Calculated properties

Calculations on platinum replacing gold at the 60-degree (1/2)⟨110⟩ dislocation in cubic Au (space group Fm-3m, cubic) (Burgers vector 1/2⟨110⟩, line along ⟨110⟩, glide plane (111), one defect per 8.7 Å of line) with PBEsol yield a shortest bond length of Pt at the dislocation core of 2.74 Å, a Löwdin atomic charge of Pt at the dislocation core of -0.12 e, a distance r from the core center, most stable site of 5.8 Å and an excess Voronoi volume of its most stable site in the clean dislocation core of -1.2 %.
With r2SCAN, we obtain for an added Pt atom in a-SiN:H (H content 20 at.%) (charge +2, mean over cells' lowest sites) (remark: this method missed its lab check; the glass is a bond-switching model; charge or spin leaves the guest in some cells) a minimum interatomic distance to Pt of 1.56 Å.